Calculated properties

Formula; Space group; Case; Method; Remark; Debye temperature ΘD from the average sound velocity [K]; experiment
hexagonal close-packed Mg; -; started as hcp; PBE; -; 408.6; Debye temperature 400 K (calorimetric, low-temperature limit)
Ni2FeRe; Pmmm; -; MACE-MPA-0 (machine-learned potential); not the ground state; 424.8; -